First-principles data

| formula | case | functional | remark | initial-state ΔBE(Sr 3d) vs. defect-free crystal (single atom at r = 3.3 Å from defect center) [eV] | initial-state Sr 3d core-level binding-energy shift relative to the perfect crystal, averaged over 7 atoms 3.4 Å from the defect center [eV] | initial-state Ti 2p ΔBE referenced to the defect-free host (1 atom, distance to defect center 3.9 Å, algebraic minimum over 2 nonequivalent sites at that distance) [eV] | initial-state ΔE_B(Ti 2p) w.r.t. perfect crystal (one atom at r = 3.9 Å from defect center, higher-valued of 2 site types at this r) [eV] |
|---|---|---|---|---|---|---|---|
| tetragonal strontium titanium oxide | substitutional vanadium on the titanium site, in the q = +1 charge state | DFT-r2SCAN | such values missed their lab check, which had only other elements | 0.01 | -0.02 | -0.08 | 0.02 |